{"formula": "clean Mo(110)", "case": "C atom (bonded to 3 H and N; one of 8 alike) of intact adsorbed Hf(NMe2)4, adsorbate coverage of 0.89 per nm²", "xc": "RPBE ΔSCF on r2SCAN+rVV10 geometries", "remark": "not checked against measurements; the hole is probably overscreened in this small cell; a charge-transfer final state, so the main line may lie higher", "C 1s core-level shift relative to C bonded to 3 H and N in gas-phase Hf(NMe2)4 (adsorbate-free surface's work function added) [eV]": -0.01}
{"formula": "yttrium palladium germanide (YPdGe)", "sg": "Imm2", "case": "geometry optimized at the r²SCAN level, axis convention a < c < b", "xc": "r2SCAN meta-GGA", "specific Sharvin conductance, (001) plane [×10¹⁵ S/m²]": 0.211, "specific Sharvin conductance, (100) plane [×10¹⁵ S/m²]": 0.420, "specific Sharvin conductance, (010) plane [×10¹⁵ S/m²]": 0.200, "specific Sharvin conductance, (110) plane [×10¹⁵ S/m²]": 0.414, "specific Sharvin conductance, (101) plane [×10¹⁵ S/m²]": 0.381, "specific Sharvin conductance, (011) plane [×10¹⁵ S/m²]": 0.213}
{"formula": "Si(001)-(2×1):H surface (termination intact outside the sites involved)", "case": "band of the symmetric Ge-Si stretch of Si bonded to two Cl and two Ge (mixed with the symmetric Si-Cl stretch of Cl bonded to Si; motion of the slab's own bonds; one mode per cell) at the reacting site after the step SiCl2(g) → SiCl2* (at the two atoms of one dimer (bare Ge and bare Ge)), computational cell 2.4 nm² in area", "xc": "DFT (PBEsol)", "remark": "the product may have lower forms; less sure, as it couples to atoms that were held", "harmonic wavenumber [cm^-1]": 291}
{"formula": "tetragonal (P42/nmc) Hf0.5Zr0.5O2 with Gd on 6.25% of the cation sites and compensating vacancies on 1.56% of the O sites", "case": "clamped to the polar phase's (111) plane at +2% biaxial strain, in its own lowest orientation, one quasi-random Hf15Zr15Gd2O63 cell", "xc": "r2SCAN meta-GGA", "remark": "not checked against measurements; the tetragonal cell is distorted, and is tetragonal only on average", "shortest edge length of the pseudo-cubic unit cell [Å]": 5.130, "intermediate-length cell edge in the pseudocubic setting [Å]": 5.164, "longest pseudocubic lattice parameter [Å]": 5.248}
{"formula": "bare monoclinic HfO2(001)", "case": "surface Hf atom (bonded to 6 O, and to O of the adsorbate; 1.1 Å below the adsorbate-free surface's top heavy atom) beside reacted acetylacetone (enol) (split into C5H7O2 (on Hf) and H (on O)), coverage 0.95 per nm²", "xc": "r2SCAN ΔSCF on r2SCAN+rVV10 geometries", "remark": "its lab check passed, but had no case like this; the surface is metastable, as it has a lower form; other products may be lower; less sure for a transition metal in a compound", "Hf 4f7/2 binding energy shift relative to the substrate peak [eV]": -0.05, "initial-state contribution to the Hf 4f7/2 core-level shift relative to the substrate peak [eV]": -0.14, "relaxation contribution to the Hf 4f7/2 chemical shift with respect to the substrate peak [eV]": 0.09}
{"formula": "zinc-blende SiGe", "case": "V_{Si}–C_{Si} center, ordered-alloy cell, N↑ − N↓ equivalent to 0 μB with defect charge 0 and 1 μB with defect charge -1", "xc": "DD-r2SCAN", "remark": "the same atoms are lower as another defect; the spin is unsure", "acceptor ionization energy (0/-) [eV]": 0.37, "trap depth E_c − E_t (0/-) [eV]": 0.73}
{"formula": "interstitial hydrogen just below the silicon-terminated (011) surface of IrSi", "case": "axes b < a < c, 1.3 H atoms/nm², most stable site 2.15 to 4.3 Å deep", "xc": "r2SCAN+rVV10 on rescaled rev-vdW-DF2 geometries", "remark": "the same calculation in rev-vdW-DF2 missed its lab check on pure metals", "incorporation energy of H with μ_H = ½ E(H₂) (gas-phase molecule, negative if exothermic) [eV]": 0.63, "relative energy (on-surface hydrogen taken as zero) [eV]": 1.16}
{"formula": "bare Pt(111)", "case": "C atom (in C8H10O2Ru; bonded to 2 H, C and Ru; one of 2 alike) of the adsorbed product of the step Ru(dmbd)(CO)3 → Ru(dmbd)(CO)2* + CO* (dmbd = 2,3-dimethylbutadiene), coverage 0.94 per nm²", "xc": "r2SCAN on r2SCAN+rVV10 geometries", "remark": "the program warned about the relaxation's electronic state; the product may have lower forms", "C Bader charge (ground state) [e]": -0.11, "Bader charge on C in the core-hole state, including the charge of the hole [e]": -1.21, "adsorbate Bader electron gain in the core-hole state (overstates charge transfer)": 0.80}
{"formula": "gas-phase dissociative electron attachment e⁻ + Rh(MeCp)(CO) → Rh(MeCp)⁻ + CO", "xc": "PBE0-D3(BJ)//ωB97X-D3(BJ)", "remark": "not checked against measurements; a ground state's spin is unsure", "thermodynamic threshold energy at 0 K [eV]": 1.50}
{"formula": "OH-covered a-SiO₂ with 4.1 OH nm⁻²", "case": "reaction O-H* + Si(OMe)4 → O-Si(OMe)3* + MeOH (first ligand exchange), slab model with a 1.45 nm² lateral cell", "xc": "transition-state theory on ωB97M-V//r2SCAN+rVV10", "remark": "r2SCAN+rVV10 missed its lab check on barriers; a higher saddle may lie on the way; one patch of a glass that a learned potential made", "base-10 logarithm of the rate constant (s⁻¹) at 100 °C, with the adsorbed state as the initial state": -5.4, "base-10 logarithm of the rate constant (s⁻¹) at 200 °C, with the adsorbed state as the initial state": -1.7, "base-10 logarithm of the rate constant (s⁻¹) at 300 °C, with the adsorbed state as the initial state": 0.7, "base-10 logarithm of the rate constant (s⁻¹) at 400 °C, with the adsorbed state as the initial state": 2.4}
{"formula": "a-Si₃N₄ with 4.3 NH₂/nm² and 4.3 NH/nm²", "case": "reaction N-H* + Ru(EtCp)2 → N-Ru(EtCp)* + EtCpH (Ru(EtCp)2 = bis(ethylcyclopentadienyl)ruthenium) at a full inhibitor layer of dichlorodimethylsilane (bound by SiMe2Cl2 + H* → SiC2H6Cl* + HCl; 2.6 per nm²), less one molecule per cell,, A = 1.16 nm², P = 10 Pa", "xc": "transition-state theory on optB88-vdW//r2SCAN+rVV10", "remark": "not checked against measurements; its edge-sharing tetrahedra may be unusually reactive; one patch of a glass that a learned potential made; the slab has a lower form; with estimated vibrations", "k_B T² d ln k/dT for the reaction from the adsorbed state at 250 °C [eV]": 2.53, "log10 of the rate constant from the adsorbed state in s⁻¹ at 250 °C": -11.5, "log10 k_r (reverse reaction, k_r in s⁻¹) at 250 °C": 4.1, "E_a for desorption of the gaseous product (Arrhenius, 250 °C) [eV]": 1.10, "log10(k_des/s⁻¹) of the gaseous product at 250 °C": 7.8, "log10 of the reaction probability at 250 °C": -19.8}
{"formula": "sapphire (Al₂O₃)", "case": "Fᵢ, charge state -1, free-carrier scattering neglected, directionally averaged", "xc": "r2SCAN + T-matrix and Boltzmann transport", "remark": "this method missed its lab check on dopants that give free carriers; the defect's scattering is probably a little low", "defect concentration n_d that lowers κ_L by 10% at 300 K [cm⁻³]": 5e+19, "defect concentration n_d that lowers κ_L by 50% at 300 K [cm⁻³]": 9.7e+20}
{"formula": "GeSi₃", "sg": "P4̄m2", "case": "Sr_{Ge}, alloy with ordered site occupancies", "xc": "DD-RSH-CAM", "remark": "a charge may not be stable; this method missed its lab check", "lowest charge state that is stable [e]": -2}
{"formula": "aluminum arsenide (AlAs)", "sg": "F4̄3m", "case": "shear displacement of 1/2[11̄0] across the (110) slip plane", "xc": "PBEsol on r2SCAN geometries", "remark": "not checked against measurements", "γ_usf, relaxed parallel as well as perpendicular to the slip plane [mJ/m²]": 1221}
{"formula": "cleavage of the Si–Ge bond by aqueous F⁻ in the SiF₃-GeH₃ cluster model of SiGe", "case": "associative pathway, 3 additional explicit waters, etchant concentration 1 mol/L", "xc": "ωB97M-V/C-PCM//B3LYP-D4", "remark": "this method missed its lab check; ωB97M-V's barriers for Ge and SiGe are far above those from measured etch rates", "largest free energy barrier at 25 °C measured from the reactants or any preceding minimum [kJ mol⁻¹]": 52.5, "log10 of the reaction rate per bond in 1/s from the Eyring equation at 25 °C with 1 M etchant": 3.6}
{"formula": "a-In₂O₃", "case": "O atom (neighbours In at 2.07 Å (which has 5 O), In at 2.08 Å (6 O), In at 2.10 Å (5 O); 2.94 Å from the defect) at an O vacancy (charge +2; the missing O was bonded to 3 In; nearest metals In at 2.4 Å, In at 2.6 Å, In at 2.8 Å, In at 3.8 Å and In at 3.9 Å)", "xc": "LAK with a full core hole on r2SCAN geometries", "remark": "such values missed their lab check; a learned potential made the glass", "O K-edge XAS onset shift vs. the same atom in the defect-free structure [eV]": -0.31, "O K-edge XANES centroid shift (same atom, with defect minus without) [eV]": -0.07}